DFT results

We ran r2SCAN on the ($\mathrm{Ge_{Al}}$–$\mathrm{V_{N}}$) defect complex in w-AlN (remark: Ge_Al–v_N(-4) may not be converged; a lower state of Ge_Al–v_N(-3) may be missing) and found that its transition level above valence band (-3/-4) is 4.90 eV.
We ran r2SCAN with HSE06 band edges on the $\mathrm{Li_{i}}$ defect in Ga$_{2}$O$_{3}$ (Pbcn) and found that its transition level above valence band (+1/0) is 4.28 eV and its transition level below conduction band (+1/0) is 0.01 eV.
We ran DD-RSH-CAM on F on S's site in MoS2 (P63/mmc) (remark: The perfect crystal gains by a distortion that a defect or a carrier set off in another calculation, so it is probably unstable at 0 K, and these numbers are for the undistorted form) and found that its transition level above valence band (+1/0) is 0.62 eV and its transition level below conduction band (+1/0) is 1.21 eV.
When the $\mathrm{Ni_{Ca}}$ defect in Ca$_{2}$SrTe$_{3}$ (Immm) is calculated with r2SCAN+rVV10 with HSE06 band edges, the transition level above valence band (+1/0) is 0.00 eV, the transition level below conduction band (+1/0) is 2.33 eV, the transition level above valence band (0/-1) is 1.09 eV, the transition level below conduction band (0/-1) is 1.24 eV, the transition level above valence band (-1/-2) is 2.16 eV and the transition level below conduction band (-1/-2) is 0.17 eV.